DFT results

* substitutional gadolinium at the Hf site in the 180° polarization domain wall lying on (010) in Pca2_1 HfO2, tetragonal order parameter of opposite sign on the two sides, polar layers in registry, local Pbca stacking, charge q = -1, defect at (0, 0, 0) referred to the nonpolar parent cell, 53 Å² of wall per defect, wall moves by O shifting across the cation plane: r2SCAN on r2SCAN+rVV10 geometries (remark: not checked against measurements) DW migration barrier, defect-free, same wall area 0.856 eV
* isolated Cr atom on a suspended pristine 1T-HfS2 monolayer, initial adsorption site, periodic layer of 48 atoms per supercell: HSE06+rVV10 on r2SCAN+rVV10 geometries energy of the highest occupied state referenced to the atom-side vacuum level -4.93 eV, LUMO energy relative to the vacuum level on the atom's side -4.64 eV
* gas-phase dissociation MoO2MeCl⁺ (rearranged) → MoO2Cl⁺ + CH3: ωB97M-V//ωB97X-D3(BJ) (remark: not checked against measurements) dissociation energy (T = 0 K) 3.08 eV
* dangling bond on an In atom bonded to two P and one O, close to the interface of In-terminated InP(001) with Al2O3, 0.5 Å into the InP from interface 1, the upper cation-terminated (001) face of InP against Al2O3, total charge +1, reaction: In-H + H on an anion → bare In + H2: HISS (remark: one path at one site in one model; an end point may not be fully relaxed; not checked against measurements) reactant-state energy relative to the separated neutral dangling bond, H2 gas molecule and hole at the top of the InP valence band -2.10 eV, product-state energy referenced to the neutral dangling bond alone, gaseous H2 and a hole at the valence band edge of InP -1.74 eV